| Compound | Space group | Functional | Result |
|---|---|---|---|
| Cl8K2Mg3 | No. 12 | r2SCAN+rVV10 shifted to the HSE06 gap | lowest photon energy with direct absorption coefficient α_dir ≥ 1 μm⁻¹ 6.60 eV; calculated absorption edge offset above Eg 0.13 eV; lowest photon energy with direct absorption coefficient α_dir ≥ 10 μm⁻¹ 7.59 eV; optical absorption coefficient for vertical transitions at a wavelength of 589 nm 0.00 per μm; ideal solar conversion efficiency of a 0.5 micron thick PV cell without phonon-assisted absorption 0.0 % |
| CsN9Sr | No. 15 | r2SCAN shifted to the HSE06 gap | static refractive index n(0) 1.83; clamped-ion dielectric permittivity ε(∞) 3.36; 589 nm refractive index 1.88; long-wavelength Δn 0.598; birefringence at 589 nm 0.656; V-number 26 |
| La2Pt4GaSi3 | P-4m2 | r2SCAN | mean Bader basin volume V_Bader of La 20.1 Å³; mean Bader basin volume V_Bader of Pt 23.3 Å³; mean Bader basin volume V_Bader of Ga 13.2 Å³; mean Bader basin volume V_Bader of Si 13.0 Å³ |
| AgGa3Zn3 | No. 176 | r2SCAN | number of electrons in occupied 4p states per Ga atom 2.3; DOS-weighted average of E − EF over occupied Ga 4p states -4.25 eV |
| Rb2GaCrF6 | Fm-3m | r2SCAN+U shifted to the HSE06 gap | lowest photon energy with direct absorption coefficient α_dir ≥ 10 μm⁻¹ 4.56 eV; optical absorption coefficient for vertical transitions at a wavelength of 589 nm 0.00 per μm; ideal solar conversion efficiency of a 0.5 micron thick PV cell without phonon-assisted absorption 0.0 % |
| La5AuSn3 | P63/mcm | r2SCAN | ρλ product along the least favorable axis 74.9 ×10⁻¹⁶ Ω m²; transport spin polarization 64 % |
| C2OSc8 | No. 12 | r2SCAN | elastic constant C44 44.3 GPa; elastic constant C55 44.3 GPa; elastic constant C66 55.7 GPa; elastic constant C15 2.9 GPa; elastic constant C25 -17.0 GPa; elastic constant C35 -9.6 GPa |
| F4FeH12N3O6P2 | No. 11 | r2SCAN+U+rVV10 | total magnetic moment per atom 0.0 μB per atom |
| Mg2Y | No. 62 | r2SCAN | ρλ product along the least favorable axis 22.5 ×10⁻¹⁶ Ω m² |
| Ba2Li3S6U | No. 12 | r2SCAN+rVV10 | energy above the convex hull 65 meV atom⁻¹; cohesive energy of the solid 4.66 eV/atom; volumetric mass density 4.10 g/cm3; ΔEf with SOC -1.853 eV/atom |
| NaTlNpCl6 | P-31c | r2SCAN+rVV10 | average electron effective mass 29.00 m_e |
| C2H8ONI | No. 2 | r2SCAN+rVV10 shifted to the HSE06 gap | n at 589 nm along the indicatrix axis 34° from the crystallographic c axis 1.73; index of refraction at 45° to the a-axis for a wavelength of 589 nm 1.76; refractive index at 589 nm in a direction 41° from the b axis 1.79 |
| Sc4W2In3C3 | C2/c | r2SCAN | DOS(EF) (with SOC) 0.32 per eV per atom |
| Ga2MnNiPt2Ti2 | No. 115 | r2SCAN | d ln M/d ln V 2.25; bulk modulus (K) 155 GPa |
| Ag3HgBr2F6 | C2/m | r2SCAN | absolute local spin moment on Ag including SOC 0.32 μB; absolute local spin moment on Br including SOC 0.17 μB |
| C12H21ClN2O | No. 2 | r2SCAN + spin-orbit coupling | valence-band spin splitting 0.00 meV; valence-band spin-splitting coefficient α 0.00 eV Å; CB spin splitting 0.00 meV; spin-splitting coefficient α for conduction electrons 0.00 eV Å |